Calculated properties

- CuPd2Sn [Fm-3m], in the HfPd2Sn lattice: PET-OMat-S (machine-learned potential) lowest ω_opt(Γ) (< 0 if imaginary) 63.43 cm⁻¹
- ordered Cs0.5Rb1.5KAs [P3m1], under uniaxial strain of +1% in the [0001] direction: SevenNet-0 (machine-learned potential) lowest ω_opt(Γ) (< 0 if imaginary) 34.18 cm⁻¹
- MgZn3S4 [P-43m], on the lattice of Zn3CdS4: DFT-PBEsol (remark: doubtful: two programs disagree under PBEsol) lowest ω_opt(Γ) (< 0 if imaginary) 89.79 cm⁻¹
- In2Al5As4Bi3 [R3m], under uniaxial strain of +0.8% in the [1-100] direction: DFT-PBEsol lowest ω_opt(Γ) (< 0 if imaginary) 16.46 cm⁻¹